Simulation summary

Calculations on a B2 AlNi(110) slab (Pm$\bar{3}$m, cubic) (12.3 Å thick layer) with GGA-PBE yield a mean nearest-neighbour distance of 2.476 angstrom, a z$_{max}$ − z$_{min}$ of the slab's atomic positions of 10.40 angstrom and a minimum atomic pair distance r$_{min}$ of 2.421 angstrom. With r2SCAN+D3(BJ), we obtain for a two-dimensional structure of triclinic Br$_4$Cd$_3$Cl$_2$ (P$\bar{1}$, triclinic) (2 ML) a mean nearest-neighbour distance of 2.710 angstrom, a thickness excluding van der Waals radii of 9.439 angstrom and a mean interlayer d-spacing of 6.246 angstrom. Calculations on the (010) surface of In3Al2GaP3As3 (Cm) (6.1 Å film) with GGA-PBEsol yield a mean nearest-neighbour distance of 2.415 angstrom, a z$_{max}$ − z$_{min}$ of the slab's atomic positions of 4.604 angstrom and a minimum atomic pair distance r$_{min}$ of 2.323 angstrom. With GGA-PBE, we obtain for a rhombohedral ordered Hg$_{0.5}$Zn$_{0.5}$Te(11$\bar{2}$0) slab (R3m, rhombohedral) (4.5 Å thick layer) a mean nearest-neighbour distance of 2.657 angstrom, a z$_{max}$ − z$_{min}$ of the slab's atomic positions of 2.958 angstrom and a minimum atomic pair distance r$_{min}$ of 2.599 angstrom. Calculations on a two-dimensional structure of orthorhombic GeS (Pnma, orthorhombic) (5 ML) with rVV10 yield a mean nearest-neighbour distance of 2.479 angstrom, a thickness excluding van der Waals radii of 24.20 angstrom and a mean interlayer d-spacing of 5.390 angstrom. Calculations on the (001) surface plane of orthorhombic Cu$_2$Zn intermetallic (Cmcm, orthorhombic) (5.5 Å thick layer) with GGA-PBEsol yield a mean nearest-neighbour distance of 2.517 angstrom, a z$_{max}$ − z$_{min}$ of the slab's atomic positions of 3.741 angstrom and a minimum atomic pair distance r$_{min}$ of 2.506 angstrom. Calculations on the (100) surface of YSc2InN4 (I-4m2) (7.0 Å film) with GGA-PBE yield a mean nearest-neighbour distance of 2.236 angstrom, a z$_{max}$ − z$_{min}$ of the slab's atomic positions of 4.746 angstrom and a minimum atomic pair distance r$_{min}$ of 2.169 angstrom. With GGA-PBE, we obtain for a thin (110)-oriented layer of aluminum phosphide AlP (approx. thickness 8 Å, As instead of the outermost P) a mean nearest-neighbour distance of 2.374 angstrom, a thickness excluding van der Waals radii of 6.536 angstrom and a distance from a substituted site to the nearest host atom in the film of 2.415 angstrom. With GGA-PBEsol, we obtain for a Cu3Au-type Ag$_3$Au(111) slab (9.4 Å thick layer) a mean nearest-neighbour distance of 2.850 angstrom, a z$_{max}$ − z$_{min}$ of the slab's atomic positions of 6.995 angstrom and a minimum atomic pair distance r$_{min}$ of 2.842 angstrom. With GGA-PBEsol, we obtain for a rhombohedral CGeSi$_2$(11$\bar{2}$0) slab (R3m, rhombohedral) (10.0 Å thick layer) a mean nearest-neighbour distance of 2.019 angstrom, a z$_{max}$ − z$_{min}$ of the slab's atomic positions of 10.21 angstrom and a minimum atomic pair distance r$_{min}$ of 1.834 angstrom. With GGA-PBEsol, we obtain for a tetragonal ordered Ga$_{0.2}$Al$_{0.8}$P(100) slab (I$\bar{4}$, tetragonal) (13.0 Å thick layer) a mean nearest-neighbour distance of 2.326 angstrom, a z$_{max}$ − z$_{min}$ of the slab's atomic positions of 12.13 angstrom and a minimum atomic pair distance r$_{min}$ of 2.276 angstrom. With GGA-PBEsol, we obtain for the (110) surface of Li4SrN2 (I41/amd) (5.4 Å film) a mean nearest-neighbour distance of 1.969 angstrom, a z$_{max}$ − z$_{min}$ of the slab's atomic positions of 5.257 angstrom and a minimum atomic pair distance r$_{min}$ of 1.815 angstrom. Calculations on a hcp Hf(10$\bar{1}$0) slab (10.9 Å thick layer) with GGA-PBEsol yield a mean nearest-neighbour distance of 3.052 angstrom, a z$_{max}$ − z$_{min}$ of the slab's atomic positions of 8.907 angstrom and a minimum atomic pair distance r$_{min}$ of 3.045 angstrom. Calculations on the (0001) surface of beta-MoSi2 (P6222) (6.6 Å film) with GGA-PBEsol yield a mean nearest-neighbour distance of 2.515 angstrom, a z$_{max}$ − z$_{min}$ of the slab's atomic positions of 4.442 angstrom and a minimum atomic pair distance r$_{min}$ of 2.452 angstrom. With LDA, we obtain for the (100) surface of alpha-CuV2O6 (P-1) (13.3 Å film) a mean nearest-neighbour distance of 1.721 angstrom, a z$_{max}$ − z$_{min}$ of the slab's atomic positions of 12.11 angstrom and a minimum atomic pair distance r$_{min}$ of 1.652 angstrom. With GGA-PBE, we obtain for an orthorhombic magnesium zinc oxide MgZn$_2$O$_3$(010) slab (Imm2, orthorhombic) (9.8 Å thick layer) a mean nearest-neighbour distance of 1.946 angstrom, a z$_{max}$ − z$_{min}$ of the slab's atomic positions of 8.082 angstrom and a minimum atomic pair distance r$_{min}$ of 1.876 angstrom. With rVV10, we obtain for a two-dimensional structure of monoclinic MoSTe (Cm, monoclinic) (layer number N = 1) a mean nearest-neighbour distance of 2.534 angstrom, a thickness excluding van der Waals radii of 3.886 angstrom, an a of 3.402 angstrom and a lattice parameter b of 17.52 angstrom. With rev-vdW-DF2, we obtain for a two-dimensional structure of trigonal cobalt telluride CoTe$_2$ (P$\bar{3}$m1, trigonal) (4 ML) a mean nearest-neighbour distance of 2.539 angstrom, a thickness excluding van der Waals radii of 19.34 angstrom and a mean interlayer d-spacing of 5.535 angstrom. With PBE+D3(BJ), we obtain for a sheet of HfNBr (Pmmn) (2 layers) a mean nearest-neighbour distance of 2.333 angstrom, a thickness excluding van der Waals radii of 14.53 angstrom and a mean interlayer d-spacing of 8.639 angstrom. With GGA-PBE, we obtain for the (0001) surface of trigonal Te (P3121) (9.9 Å film) a mean nearest-neighbour distance of 2.807 angstrom, a z$_{max}$ − z$_{min}$ of the slab's atomic positions of 7.120 angstrom and a minimum atomic pair distance r$_{min}$ of 2.724 angstrom. With GGA-PBEsol, we obtain for the (11-20) surface of MnTe (P63/mmc) (6.2 Å film) (remark: not the ground state) a mean nearest-neighbour distance of 2.664 angstrom, a z$_{max}$ − z$_{min}$ of the slab's atomic positions of 4.391 angstrom and a minimum atomic pair distance r$_{min}$ of 2.654 angstrom. With GGA-PBEsol, we obtain for an orthorhombic titanium germanide TiGe$_2$(010) slab (Immm, orthorhombic) (3.5 Å thick layer) a mean nearest-neighbour distance of 2.602 angstrom, a z$_{max}$ − z$_{min}$ of the slab's atomic positions of 2.201 angstrom and a minimum atomic pair distance r$_{min}$ of 2.602 angstrom. Calculations on a sheet of Bi2Te2S (R3m) (2 layers) with PBE+D3(BJ) yield a mean nearest-neighbour distance of 2.972 angstrom, a thickness excluding van der Waals radii of 17.08 angstrom and a mean interlayer d-spacing of 9.790 angstrom. With GGA-PBE, we obtain for a monoclinic Be$_3$SSe$_2$TeZn(010) slab (Cm, monoclinic) (11.4 Å thick layer) a mean nearest-neighbour distance of 2.207 angstrom, a z$_{max}$ − z$_{min}$ of the slab's atomic positions of 10.91 angstrom and a minimum atomic pair distance r$_{min}$ of 2.021 angstrom. With GGA-PBEsol, we obtain for a thin (111)-oriented layer of iron germanide Fe$_3$Ge (approx. thickness 8 Å, Ni instead of the outermost Fe) a mean nearest-neighbour distance of 2.482 angstrom, a thickness excluding van der Waals radii of 6.401 angstrom and a distance from a substituted site to the nearest host atom in the film of 2.470 angstrom. Calculations on a two-dimensional structure of monoclinic Mo$_2$S$_4$Se$_2$W (Cm, monoclinic) (2 ML) with PBE+D3(BJ) yield a mean nearest-neighbour distance of 2.427 angstrom, a thickness excluding van der Waals radii of 9.669 angstrom and a mean interlayer d-spacing of 6.181 angstrom. Calculations on the (001) surface of Co2Cu (P2/m) (12.3 Å film) with GGA-PBE yield a mean nearest-neighbour distance of 2.437 angstrom, a z$_{max}$ − z$_{min}$ of the slab's atomic positions of 10.37 angstrom and a minimum atomic pair distance r$_{min}$ of 2.377 angstrom. Calculations on a tetragonal ordered Hf$_{0.5}$Ti$_{0.5}$N(110) slab (P4/mmm, tetragonal) (4.3 Å thick layer) with LDA yield a mean nearest-neighbour distance of 2.084 angstrom, a z$_{max}$ − z$_{min}$ of the slab's atomic positions of 2.269 angstrom and a minimum atomic pair distance r$_{min}$ of 2.066 angstrom. With GGA-PBE, we obtain for a FeB-type SiTi(100) slab (Pnma, orthorhombic) (16.3 Å thick layer) a mean nearest-neighbour distance of 2.473 angstrom, a z$_{max}$ − z$_{min}$ of the slab's atomic positions of 14.68 angstrom and a minimum atomic pair distance r$_{min}$ of 2.382 angstrom. Calculations on the (001) surface of rock-salt SnSe (Fm-3m) (11.9 Å film) with GGA-PBEsol yield a mean nearest-neighbour distance of 2.754 angstrom, a z$_{max}$ − z$_{min}$ of the slab's atomic positions of 8.816 angstrom and a minimum atomic pair distance r$_{min}$ of 2.746 angstrom. Calculations on the (11$\bar{2}$0) surface plane of rhombohedral LuScPt$_2$Bi$_2$ intermetallic (R3m, rhombohedral) (4.7 Å thick layer) with GGA-PBE yield a mean nearest-neighbour distance of 2.672 angstrom, a z$_{max}$ − z$_{min}$ of the slab's atomic positions of 2.957 angstrom and a minimum atomic pair distance r$_{min}$ of 2.518 angstrom. With GGA-PBEsol, we obtain for a monoclinic hafnium niobium nitride Hf$_5$NbN$_6$(100) slab (C2/m, monoclinic) (9.5 Å thick layer) a mean nearest-neighbour distance of 2.160 angstrom, a z$_{max}$ − z$_{min}$ of the slab's atomic positions of 7.748 angstrom and a minimum atomic pair distance r$_{min}$ of 2.102 angstrom.